Computed values

According to PBEsol on r2SCAN geometries, migration of the Ga interstitial in NTa in P-62m, #189 (remark: not checked against measurements) has a diffusion barrier along [001] of 2.92 eV, an upper bound on the barrier to 3D long-range migration, E_m of 3.25 eV, a true interstitial energy above the ground-state configuration on a host lattice site of 1.76 eV and an interstitial migration energy E_m along a path that never takes a substitutional site of 1.16 eV.
According to optB86b-vdW on r2SCAN geometries, Au migration by the vacancy mechanism in RhAl in Pm-3m (on Al's site, paired with a vacancy of Al) (remark: not checked against measurements; activation energies built on it missed their lab check) has a migration barrier in all three dimensions of 2.48 eV and a maximum saddle-point energy of the dopant-moving jumps, with the lowest dopant–vacancy pair as zero of 2.48 eV.
At the DFT (PBEsol) level, the In–vacancy pair moving on the Zr sublattice in B1 NZr (path: the lowest for long-range travel) (remark: not checked against measurements) shows a barrier height for migration of 4.46 eV.
According to DFT (PBEsol), He migration by the interstitial mechanism in zinc-blende ZnS in F-43m (path: the lowest for long-range travel, charge 0) (remark: not checked against measurements) has a barrier height for migration of 0.66 eV, a migration volume ΔV_m = ∂E_m/∂P of 2.4 Å3, a slope of migration energy vs. tensile biaxial strain in the (001) plane of -9 meV/%, a (∂E_m/∂ε)_min over orientations, uniaxial stress along [110], tension positive of -20 meV/% and a highest change in migration barrier per unit tensile strain over all orientations, uniaxial stress along [110] of 11 meV/%.
At the PBEsol on r2SCAN geometries level, migration of the Re interstitial in MoP in P-6m2, #187 (remark: not checked against measurements) shows a migration energy in the (001) plane of 0.71 eV, a migration barrier in all three dimensions of 1.20 eV and a solution energy at the highest saddle point, relative to bulk Re of 8.35 eV.
According to optB86b-vdW on r2SCAN geometries, vacancy-mediated migration of Cr in CoSi2 in Fm-3m, #225 (on Co's site, paired with a vacancy of Co) (remark: not checked against measurements; an upper bound; activation energies built on it missed their lab check) has a migration barrier in all three dimensions of 2.38 eV and a maximum saddle-point energy of the dopant-moving jumps, with the lowest dopant–vacancy pair as zero of 2.15 eV.
At the RPBE on r2SCAN geometries level, vacancy-mediated migration of Bi in NiSi in Pnma, #62 (on Si's site, paired with a vacancy of Si, axes b < a < c) (remark: not checked against measurements; activation energies built on it missed their lab check) shows a diffusion barrier along [010] of 1.37 eV, an upper bound on the barrier to 3D long-range migration, E_m of 1.79 eV and a maximum saddle-point energy of the dopant-moving jumps, with the lowest dopant–vacancy pair as zero of 0.48 eV.
According to DFT (r2SCAN), vacancy-mediated migration of Zn in Ni3Si in Pm-3m, #221 (on Ni's site, paired with a vacancy of Ni) (remark: not checked against measurements; an upper bound; activation energies built on it missed their lab check) has a migration barrier in all three dimensions of 1.12 eV and a maximum saddle-point energy of the dopant-moving jumps, with the lowest dopant–vacancy pair as zero of 0.68 eV.